Task: estimate the rSCAN result for monoclinic Zr$_{3}$MoVRuSi$_{3}$ (Pm) (remark: doubtful: it includes the strain energy of another functional's geometry).
Answer: energy of mixing from Zr3MoRu2Si3 and Zr3MoV2Si3 in the Amm2 structure 15.01 meV/atom